First-principles data

According to r2SCAN+U, CoSc2ZrO6 [Ibca, no. 73] has a ΔEf of -3.33 eV/atom.
According to r2SCAN meta-GGA, ordered Hf0.5Zr0.5Pt3 [R-3m, no. 166] has a ΔEf of -1.13 eV/atom.